[DFT-r2SCAN] low-density amorphous InGaZnO4 (4.75 g/cm³), Zn atom (bonded to 4 O at 1.91 to 2.09 Å), pristine, quenched model 2 (remark: such values missed their lab check; a learned potential made the glass): ⁶⁷Zn quadrupole coupling C_Q (eQV_zz/h) = 13.9 MHz, quadrupolar asymmetry parameter ηQ = 0.69